DD-RSH-CAM gives a Fe interstitial defect in alpha-Ge a nearest-neighbour distance d<sub>NN</sub> of Fe (neighbour: Ge), charge +2 of 2.56 Å and a nearest-neighbour distance d<sub>NN</sub> of Fe (neighbour: Ge), charge +1 of 2.52 Å.